When Al3 Ga2 P5 (I-4m2, No. 119) (at a pressure of 6 GPa) is calculated with PW91 (remark: doubtful), the electron band mass is 0.34 mₑ.

When Ga5 In1 N6 (P3m1, No. 156) (-0.5% (0001) biaxial strain) is calculated with DFT (r2SCAN), the atomic volume is 11.9 A^3/atom.